Crystal & Space group & Case & Method & Remark & Result \\
\hline
AlN(10-10), with one OH on each top Al and one H on each top N, after adsorbing 6.5 HCl per nm² & - & removal of one surface atom as AlCl3(g), in-plane supercell area: 0.93 nm2 & HSE06//r²SCAN+rVV10 & not checked against measurements; a rebuilt layer, which a real surface needn't reach; an upper bound; the starting surface has a lower form & E_rem, lowest value among the sites found, any ligands sourced from the surface 4.72 eV \\
iron–hafnium neutral-atom pair in isolation & - & lowest electronic state found, unrestricted calculation & scalar-relativistic PBE0 & unlike r2SCAN's & number of unpaired electrons (nα − nβ) at r = 0.3 Å 2 \\
H-covered Si(001)-2×1 & - & reaction SiHCl(g) + H* → SiH2Cl* (insertion in a surface bond) at a surface Ge atom next to Ge, 2.36 nm² simulation cell & transition-state theory on rev-vdW-DF2//r²SCAN+rVV10 & not checked against measurements; a lower path may exist & log10(k/s⁻¹) from the adsorbed state at 400 °C 12.1 \\
regular Ga-O bond near the a-Al₂O₃/a-InGa₃Zn₂O₈ interface & - & 0.9 Å into the amorphous InGa3Zn2O8 from interface 2, total charge 0, reaction: Ga-O + H2O → Ga-OH + H-O & r²SCAN + harmonic transition-state theory & one path at one site in one model; only H's modes are counted, with one too many at the saddle; no tunnelling; not checked against measurements & reverse H/D kinetic isotope effect at 125 °C 1.5; reverse H/D kinetic isotope effect at 400 °C 1.2 \\
baddeleyite (ZrO₂) & - & substitutional Cl impurity at the O site paired with a vacant O site (Cl_O–Va_O), charge +3, on the O site with 3 Zr at 2.05 to 2.16 Å, atom: Cl with 4 Zr at 2.51 to 2.86 Å and 6 O at 2.64 to 3.11 Å, part of the defect & r²SCAN ΔSCF & such values missed their lab check, which had only other elements & Cl 2p core-level binding energy shift relative to substitutional Cl on the O site in charge state +1 0.73 eV; Cl 2p BE shift due to initial-state effects, relative to the Cl-on-O defect at q = +1 0.77 eV; final-state contribution to the Cl 2p core-level shift relative to Cl on the O site in charge state +1 -0.04 eV \\
wurtzite GaN & No. 186 & substitutional B impurity at the Ga site paired with interstitial N (B_Ga–Nᵢ), charge 0, spin 1/2, about Cs symmetry, nucleus: Ga with 4 N at 1.91 to 2.01 Å, 2.41 Å from the atom with the most spin, mean of 2 alike & r²SCAN on HSE06 geometries & the isotropic part lacks core polarization; in a test radical the isotropic part was over 25% off the all-electron value & ⁶⁹Ga isotropic hyperfine coupling 73.0 MHz; axial hyperfine coupling constant b of ⁶⁹Ga (with A∥ = a + 2b) 8.20 MHz \\
dissociative attachment process e + PO₂H → O⁻ + P(O)H in the gas phase & - & - & CCSD(T)//ωB97X-D3(BJ) & not checked against measurements & thermochemical onset at 0 K 4.36 eV \\
trigonal Te & P3121 & C on Te's site & hybrid DFT (HSE06) & an unsure finite-size correction; a charge may not be stable; this method missed its lab check on levels & ZPL position for electron capture by a center of charge -1 0.37 eV; relaxation energy E_rel (electron capture, initial charge -1) 0.20 eV; average phonon energy for electron capture in charge state -1 29 meV; classical barrier for electron capture by multiphonon emission at a center of charge -1 0.04 eV \\
threefold-coordinated Si atom (two Si neighbors, one O neighbor, one dangling bond) near the substrate interface in Si(001)/SiO₂/HfO₂ model 2 & - & 0.5 Å into the Si from interface 1, the upper (001) face of Si against SiO2, total charge 0, reaction: Si• + H2 → Si-H + H & HISS & one path at one site in one model; the released atom ends up bonded, not free; the same calculation in HSE06 missed its lab check & forward activation energy 1.02 eV; activation energy for the reverse reaction, Ea,r 2.15 eV; reaction energy -1.13 eV \\
the aqueous cleavage of the Si-C bond of Si(OSiH3)2(OH)-CH3 (a cluster model of a low-k organosilicate) by acid hydrolysis with H3O⁺ & - & 3 further explicit waters, etchant at 1 mol/L, dissociative path & ωB97M-V/SMD//B3LYP-D4 & this method missed its lab check; probably too high, as the hydronium must stay beside the bond & ΔEel(separated reactants → reactant complex) -37.1 kJ/mol; electronic energy of the first transition state relative to the separated reactants (Si-C breaks and 3 H transfers) 133.9 kJ/mol; electronic energy of the first intermediate relative to the separated reactants (with the bond broken and nothing in its place) 121.4 kJ/mol; electronic energy of the second transition state relative to the separated reactants (Si-C forms and H transfer) 132.1 kJ/mol; electronic energy of the second intermediate relative to the separated reactants (with the bond whole) 124.8 kJ/mol; relative electronic energy of the product complex (separated reactants set to zero) -105.3 kJ/mol \\
4H-SiC(0001) (rest of the surface covered with H) & - & reaction CH3* + H* → CH2* + H2(g) (elimination from an adsorbed fragment; the group's H leaves with the other site's H, and its C atom bonds to that site) at two neighbouring top atoms (Si-CH3 and Si-H), computational cell spanning 0.98 nm^2 & r²SCAN+rVV10 & charges from the smooth valence density & net charge on the reacting Si atom from Bader analysis of the transition state 2.67 e; net charge on the reacting C atom from Bader analysis of the transition state -1.04 e \\
amorphous InGaZnO₄ generated with a cooling rate of 270 K/ps & - & O atom (neighbours Ga at 1.83 Å (which has 4 O), Ga at 1.87 Å (4 O), In at 2.16 Å (5 O); 2.41 Å from the defect) at an O vacancy (charge +2; the missing O was bonded to 3 In and 1 Ga; nearest metals In at 2.2 Å, In at 2.3 Å, Ga at 2.3 Å, In at 2.7 Å and In at 3.4 Å) & LAK with a full core hole on r²SCAN geometries & such values missed their lab check; a learned potential made the glass; the structure isn't a minimum in HSE06 & O K-edge XAS onset shift vs. the same atom in the defect-free structure 0.29 eV; O K-edge absorption centroid shift relative to the same atom without the defect -0.16 eV \\
InP & No. 216 & uniaxial tension along [111] superimposed on a constant hydrostatic pressure of 8 GPa, other stress components relaxed, stress and strain relative to the hydrostatic state & DFT (r2SCAN) & - & H(ε = 1%) − H(ε = 0) in tension 0.9 meV atom⁻¹; H(ε = 2.5%) − H(ε = 0) in tension 5.6 meV atom⁻¹; H(ε = 5%) − H(ε = 0) in tension 22.3 meV atom⁻¹; H(ε = 7.5%) − H(ε = 0) in tension 50.2 meV atom⁻¹; H(ε = 10%) − H(ε = 0) in tension 89.0 meV atom⁻¹; H(ε = 12.5%) − H(ε = 0) in tension 137.8 meV atom⁻¹ \\
the gas-phase reaction SiCl4 + HF → SiFCl3 + HCl & - & - & PBE0-D3(BJ) & - & molar enthalpy of reaction, Δ_rH_m, at 298 K -42.9 kJ/mol; ΔS_rxn at 298 K and 1 bar 13 J/(mol K) \\
a-SiO₂ (4.1 OH/nm²) & - & reaction O-H* + HfCp(NMe2)3 → O-Hf(C5H5)(NMe2)2* + HNMe2 (HfCp(NMe2)3 = (cyclopentadienyl)tris(dimethylamido)hafnium) at a full inhibitor layer of butanoic acid (bound by nPrCOOH + OH* → C4H7O2* + H2O; 3.4 per nm²), less one molecule per cell,, 1.45 nm² periodic slab model & ωB97M-V//r²SCAN+rVV10 & not checked against measurements; one patch of a glass that a learned potential made; the slab has a lower form & energy change of reaction from isolated reactants to adsorbed products -2.46 eV \\
SiH₂I₂ on Cu(111) & - & - & RPBE//rev-vdW-DF2 & the same calculation in rev-vdW-DF2 missed its lab check on binding energies; an adsorbate has partly split; some starts fell apart, so it may be short-lived & harmonic ΔG_ads at 200 °C, 10 Pa 0.55 eV; harmonic ΔG_ads at 300 °C, 10 Pa 0.80 eV; harmonic ΔG_ads at 400 °C, 10 Pa 1.04 eV \\